DFT results

According to r²SCAN-L, the neutral point defect V$_{\mathrm{W}}$ (next to 1 S and 5 Se) in W$_{3}$TaS$_{3}$Se$_{5}$ in Pm (24-atom cell, from the pure elements) (remark: doubtful: it includes the strain energy of another functional's geometry) has a ΔE$_{f}$ of 4.38 eV.